Compound & Symmetry & Method & Result & observed \\
\hline
Fe$_{4}$YP$_{2}$ & P4$_{2}$/mnm, No. 136 & r²SCAN & D$_{calc}$ 6.40 g/cm^3; E$_{hull}$ (compound itself excluded from the hull) 40 meV per atom; E$_{coh}$ 4.87 eV per atom; density of states at the Fermi energy 0.49 per eV per atom & - \\
PtNi$_{2}$Hf & P4/mmm, No. 123 & r²SCAN & D$_{calc}$ 14.73 g/cm^3; E$_{coh}$ 6.08 eV per atom; density of states at the Fermi energy 0.18 per eV per atom & - \\
AuLaK$_{2}$Te$_{3}$ & P6$_{3}$/mmc, No. 194 & GGA-PBE & D$_{calc}$ 5.14 g/cm^3; E$_{hull}$ (compound itself excluded from the hull) 0 meV per atom; E$_{coh}$ 3.47 eV per atom; density of states at the Fermi energy 0.016 per eV per atom & - \\
Ti$_{2}$S$_{3}$ & R$\bar{3}$c, No. 167 & r²SCAN & D$_{calc}$ 3.57 g/cm^3; E$_{hull}$ (compound itself excluded from the hull) 64 meV per atom; E$_{coh}$ 5.22 eV per atom; density of states at the Fermi energy 0.61 per eV per atom & Ti2S3 (hexagonal): density = 3.56 g/cm³ \\